formula & space group & system & theory & remark & result \\
\hline
InGa2AlAs3P & Cm & - & r2SCAN+D4 & doubtful & mean high-frequency relative permittivity 10.30; n$_{avg}$ (long-wavelength limit, mean over directions) 3.209 \\
BaCaAuSb & F$\bar{4}$3m, no. 216 & - & DFT-PBEsol & doubtful & mean high-frequency relative permittivity 28.46; n$_{avg}$ (long-wavelength limit, mean over directions) 5.335 \\
In$_2$Ga$_3$AlN$_6$ & P3m1, no. 156 & - & DFT-PBEsol & doubtful & mean high-frequency relative permittivity 6.705; direction-averaged lattice contribution to the thermal conductivity at 300 K 71.69 W/(m·K); 300 K lattice thermal conductivity (LTC) transverse to the c axis 87.29 W/(m·K); phonon thermal conductivity along the c-axis at 300 K 40.48 W/(m·K); isotropic average of the lattice thermal conductivity tensor at 300 K in the absence of isotopic disorder 76.50 W/(m·K); n$_{avg}$ (long-wavelength limit, mean over directions) 2.589 \\
Fr2AgGaF6 & Fm-3m & - & EV93 & - & mean high-frequency relative permittivity 2.607; n$_{avg}$ (long-wavelength limit, mean over directions) 1.615; birefringence Δn (n$_e$ − n$_o$) 0.000 \\
RbTlTeSe4 & Cm & - & DFT-PBEsol & doubtful & mean high-frequency relative permittivity 13.63; n$_{avg}$ (long-wavelength limit, mean over directions) 3.692 \\
YLu$_3$C$_2$F$_4$ & Cm, no. 8 & - & r2SCAN+D3(BJ) & - & mean high-frequency relative permittivity 5.790; n$_{avg}$ (long-wavelength limit, mean over directions) 2.406 \\
CsK$_2$InCl$_6$ & R$\bar{3}$, no. 148 & - & DFT-PBEsol & - & mean high-frequency relative permittivity 2.567; n$_{avg}$ (long-wavelength limit, mean over directions) 1.602; birefringence Δn (n$_e$ − n$_o$) 0.011 \\
Te$_3$SeO$_{12}$ & P2, no. 3 & - & DFT-PBEsol & doubtful & mean high-frequency relative permittivity 4.490; n$_{avg}$ (long-wavelength limit, mean over directions) 2.119 \\
K$_3$NbS$_4$ & I$\bar{4}$3m, no. 217 & - & AM05 & - & mean high-frequency relative permittivity 3.935; n$_{avg}$ (long-wavelength limit, mean over directions) 1.984; birefringence Δn (n$_e$ − n$_o$) 0.000 \\
ZnSiPSb & Cc & - & r2SCAN+D3(BJ)-ATM & doubtful & mean high-frequency relative permittivity 12.24; n$_{avg}$ (long-wavelength limit, mean over directions) 3.499 \\
SbVO4 & C2 & - & DFT (r2SCAN) & - & mean high-frequency relative permittivity 4.252; n$_{avg}$ (long-wavelength limit, mean over directions) 2.062 \\
Mg$_2$Cd$_2$Te$_3$S & Pm, no. 6 & - & DFT-PBEsol & - & mean high-frequency relative permittivity 6.138; n$_{avg}$ (long-wavelength limit, mean over directions) 2.478 \\
Ba$_4$PBr$_5$ & Immm, no. 71 & - & DFT-PBEsol & - & mean high-frequency relative permittivity 4.144; n$_{avg}$ (long-wavelength limit, mean over directions) 2.036 \\
LiLuS$_2$ & I4$_1$/amd, no. 141 & - & DFT-PBEsol & - & mean high-frequency relative permittivity 6.512; n$_{avg}$ (long-wavelength limit, mean over directions) 2.552; birefringence Δn (n$_e$ − n$_o$) -0.067 \\
Ga3BP4 & R3m & -2% uniaxial strain along [0001] & DFT (r2SCAN) & doubtful & mean high-frequency relative permittivity 9.561; n$_{avg}$ (long-wavelength limit, mean over directions) 3.092 \\
CaSiP2 & I-42d & - & DFT (r2SCAN) & - & mean high-frequency relative permittivity 8.641; n$_{avg}$ (long-wavelength limit, mean over directions) 2.939 \\
Cs$_2$PtH$_2$ & I4/mmm, no. 139 & - & DFT-PBEsol & - & mean high-frequency relative permittivity 5.128; n$_{avg}$ (long-wavelength limit, mean over directions) 2.264 \\
Ba$_2$Al$_3$GaSe$_8$ & Pm, no. 6 & - & DFT-PBEsol & - & mean high-frequency relative permittivity 5.680; n$_{avg}$ (long-wavelength limit, mean over directions) 2.383 \\
Zn$_3$Si$_2$GeP$_6$ & C2, no. 5 & - & DFT-PBEsol & doubtful & mean high-frequency relative permittivity 11.57; n$_{avg}$ (long-wavelength limit, mean over directions) 3.402 \\
CaAl$_2$Te$_4$ & P4/nbm, no. 125 & under biaxial strain of +1% in the (001) plane & DFT-PBEsol & doubtful & mean high-frequency relative permittivity 8.615; n$_{avg}$ (long-wavelength limit, mean over directions) 2.935 \\
Ir$_2$As$_2$TeSe & P2$_1$, no. 4 & - & DFT-PBEsol & - & mean high-frequency relative permittivity 18.53; n$_{avg}$ (long-wavelength limit, mean over directions) 4.304 \\
Sr$_2$ZnTe$_2$F$_2$ & P$\bar{4}$m2, no. 115 & under biaxial strain of +2.4% in the (100) plane & r2SCAN+D3(BJ) & - & mean high-frequency relative permittivity 5.128; n$_{avg}$ (long-wavelength limit, mean over directions) 2.264 \\
Sr4Br7Cl & Pm & - & DFT-PBEsol & - & mean high-frequency relative permittivity 3.202; n$_{avg}$ (long-wavelength limit, mean over directions) 1.789 \\
SrMgAsBr & P4/nmm & on the lattice of BaMgAsBr & DFT-PBEsol & - & mean high-frequency relative permittivity 7.442; n$_{avg}$ (long-wavelength limit, mean over directions) 2.728 \\
Ba$_2$AlTaO$_6$ & Fm$\bar{3}$m, no. 225 & - & AM05 & - & mean high-frequency relative permittivity 4.688; n$_{avg}$ (long-wavelength limit, mean over directions) 2.165; birefringence Δn (n$_e$ − n$_o$) 0.000 \\
LiAg$_3$In$_2$Cl$_6$ & C2, no. 5 & - & DFT-PBEsol & - & mean high-frequency relative permittivity 4.951; n$_{avg}$ (long-wavelength limit, mean over directions) 2.225 \\
B$_4$AsP$_3$ & P$\bar{4}$3m, no. 215 & - & DFT-PBEsol & doubtful & mean high-frequency relative permittivity 9.526; direction-averaged lattice contribution to the thermal conductivity at 300 K 331.5 W/(m·K); isotropic average of the lattice thermal conductivity tensor at 300 K in the absence of isotopic disorder 352.7 W/(m·K); n$_{avg}$ (long-wavelength limit, mean over directions) 3.087 \\
B$_2$PAs & Pmc2$_1$, no. 26 & - & DFT (r2SCAN) & doubtful & mean high-frequency relative permittivity 8.975; n$_{avg}$ (long-wavelength limit, mean over directions) 2.996 \\
NaY2AgSe4 & P2/m & at 1 GPa & DFT-PBEsol & - & mean high-frequency relative permittivity 7.950; n$_{avg}$ (long-wavelength limit, mean over directions) 2.820 \\
Na$_2$BaSrAs$_2$ & P$\bar{4}$m2, no. 115 & - & DFT-PBEsol & doubtful & mean high-frequency relative permittivity 6.810; n$_{avg}$ (long-wavelength limit, mean over directions) 2.610 \\
Cs$_2$OsO$_2$F$_4$ & C2/m, no. 12 & -2.4% uniaxial strain parallel to [001] & DFT-PBEsol & doubtful & mean high-frequency relative permittivity 2.805; n$_{avg}$ (long-wavelength limit, mean over directions) 1.675 \\
pyrite-type GeN$_2$ & Pa$\bar{3}$, no. 205 & at 10 GPa & AM05 & - & mean high-frequency relative permittivity 6.858; n$_{avg}$ (long-wavelength limit, mean over directions) 2.619; birefringence Δn (n$_e$ − n$_o$) 0.000 \\